{"compound": "Re3SnSbAs5", "space_group": "Fmm2, No. 42", "method": "r2SCAN+rVV10", "static permittivity": 31.9}
{"compound": "rhombohedral cesium germanium tribromide", "method": "r2SCAN+rVV10", "static permittivity": 14.5}